- hcp Ag in P63/mmc, neutral Ag interstitial, under -0.75% of biaxial strain in the (0001) plane, 36-atom cell, from the pure elements: EAM (force field) formation energy 3.2 eV
- monoclinic PtCu<sub>2</sub>(010) slab in P2<sub>1</sub>/m, slab thickness = 5.4 Å: DFT (PBEsol) work function 4.9 eV
- rhombohedral AlGaMgO<sub>4</sub> in R3m, Li<sub>i</sub><sup>0</sup>, 28 atoms per supercell, pure elements as reference: RPBE+D3 (remark: doubtful: it includes the strain energy of another functional's geometry) formation energy 1.4 eV
- zinc-blende gallium arsenide(110) slab, slab thickness = 12.2 Å: r2SCAN meta-GGA electron affinity 3.9 eV [experiment: electron affinity = 4.07 eV (single crystal, (110) face, photoelectric threshold minus gap)]
- rock-salt nickel hydride: DFT (PBEsol) density of states within about 0.2 eV of the Fermi level 0.397 states/eV per atom, mean Fermi velocity 4.246 10⁵ m/s
- rhombohedral In<sub>2</sub>GaAl<sub>2</sub>P<sub>5</sub>(11-20) slab in R3m, slab thickness = 6.0 Å: r2SCAN meta-GGA theoretical band gap 0.9 eV
- In5Ga3P4Sb4 in Pm: MACE-MPA-0 (machine-learned potential) volume 29 Å³/atom
- trigonal Ti<sub>2</sub>SSe<sub>3</sub> in P3m1: PBE+D3(BJ) lattice constant a 3.415 Å, lattice constant c 12.13 Å
- hexagonal Ti<sub>2</sub>GaAs<sub>3</sub>(11-20) slab in P-6m2, slab thickness = 7.2 Å: PET-OMAD-S (machine-learned potential) surface energy 1.0 J/m2
- orthorhombic Sn<sub>2</sub>GeSi<sub>5</sub> in Cmm2: HSE06@PBE theoretical widest gap near the Fermi level 0.659 eV, theoretical gap between filled and empty levels 0.659 eV
- cubic Ga<sub>4</sub>PN<sub>3</sub> in P-43m: optB88-vdW energy of mixing from GaP and GaN in the F-43m structure 202.5 meV/atom
- hexagonal TiTaSi<sub>2</sub> in P-6m2, Nb<sub>Ta</sub>, 1 of 9 replaced: r2SCAN meta-GGA (remark: doubtful) substitution energy -0.1 eV